First-principles data

crystal; system; functional; remark; potential energy (relative to the slab at rest and the projectile far away) [eV]
Si0.5Ge0.5(100)-(2×1), with one Cl on each dimer atom; one impact of a neutral 5 eV H atom, incident along the normal, on a line that passes 0.53 Å from Cl 2.0 Å above the top and 1.22 Å from Ge at the top, slab at 0 K, at the moment of the greatest force on the projectile; DFT-r2SCAN; "not checked against measurements; one trajectory, not a mean"; 3.41
initially bare Si(100), with buckled dimers (p(2×2)), after adding 13.5 F per nm²; one impact of a neutral 25 eV Xe atom, incident along the normal, aimed at a point 0.1 Å from the highest Si atom, on a line that passes 1.30 Å from F 0.8 Å above the top and 1.50 Å from F 0.6 Å above the top, slab at 0 K, at the moment of the greatest force on the projectile; r2SCAN+rVV10 on r2SCAN geometries; "not checked against measurements; one trajectory, not a mean"; 8.74
Mo(110) with 0.5 ML O in threefold hollows, (2×1); one impact of a neutral 25 eV Ar atom, incident normally, aim point 0.1 Å from the uppermost atom, O, path passing O 1.1 Å above the top at 0.10 Å and Mo at the top at 1.65 Å, slab at 0 K, at the instant the projectile feels the largest force; PBEsol on r2SCAN geometries; "not checked against measurements; one trajectory, not a mean"; 10.69
bare Cu(111) surface; one impact of a neutral 25 eV Kr atom, normal incidence, aimed 0.1 Å from the topmost Cu atom, impact parameters 0.10 Å to top-layer Cu and 1.36 Å to Cu lying 2.1 Å below the top, slab temperature 0 K, at maximum force on the projectile; r2SCAN+rVV10 on r2SCAN geometries; "not checked against measurements; one trajectory, not a mean"; 11.96